crystal	space group	theory	net spin moment [μB per atom]
BaBe4F10	I-4	r²SCAN+rVV10	0.00
LiLaPtAs2	P4/nmm, tetragonal	r²SCAN	0.00
Co3Ni4H3	R3	r²SCAN	0.73
Co2TeSe3	P21, monoclinic	r²SCAN	0.33